Simulation summary

amorphous-phase GeS2, reaction Ge-S + HBr → Ge-Br + H-S of one molecule with one Ge-S bond, at a single typical bond 2.21 Å long, where the attacked germanium has 4 Ge–S bonds and the leaving sulfur has 2 S–Ge bonds 98° apart, ahead of the molecule's arrival by r2SCAN+rVV10 (remark: a learned potential made the glass) -> atoms-in-molecules (AIM) charge on the Ge undergoing attack 1.34 e, AIM charge on the departing sulfur atom -0.70 e
amorphous GeSe, reaction Ge-Ge + H2S → Ge-SH + H-Ge of one molecule with one Ge-Ge bond, at one 2.6 Å bond picked for a low transition state, with the attacked Ge bonded to 2 Se and 1 Ge, and the leaving Ge to 2 Se and 2 Ge at angles of 103°, 110° and 127° to the bond, with the molecule beside it, before it reacts by r2SCAN+rVV10 (remark: a learned potential made the glass) -> atoms-in-molecules (AIM) charge on the Ge undergoing attack 0.67 e, AIM charge on the departing germanium atom 0.53 e, Bader charge on the S atom of the molecule 0.00 e, net Bader charge on the transferring H -0.02 e
amorphous-phase GeSe2, reaction Ge-Se + HCl → Ge-Cl + H-Se of one molecule with one Ge-Se bond, at the top of the barrier, for one 2.44 Å bond picked for a low TS, first shell of attacked Ge: 2 Se, of leaving Se: 2 Ge, angle at that Se: 94° by r2SCAN+rVV10 (remark: a learned potential made the glass; the attacked bond doesn't fully break) -> atoms-in-molecules (AIM) charge on the Ge undergoing attack 0.80 e, AIM charge on the departing selenium atom -0.45 e, Bader charge on the Cl atom of the molecule -0.50 e, net Bader charge on the transferring H 0.27 e
amorphous-phase GeO2, reaction Ge-O + HBr → Ge-Br + H-O of one molecule with one Ge-O bond, at one typical 1.74 Å bond of the attacked GeO4 unit, leaving O shared by 2 Ge with a bond angle of 127°, transition-state values by r2SCAN+rVV10 (remark: a learned potential made the glass; the attacked bond doesn't fully break; a higher saddle may lie on the way) -> atoms-in-molecules (AIM) charge on the Ge undergoing attack 2.40 e, AIM charge on the departing oxygen atom -1.26 e, Bader charge on the Br atom of the molecule -0.57 e, net Bader charge on the transferring H 0.68 e